Calculated properties

Compound & Symmetry & System & Functional & net spin magnetisation per cell [μ_B] & Largest atomic spin magnetic moment [μ_B] \\
\hline
NaGaGeO4 & I-4 & neutral F interstitial, 35-atom cell & PBEsol+D3 & 1 & 0.392 \\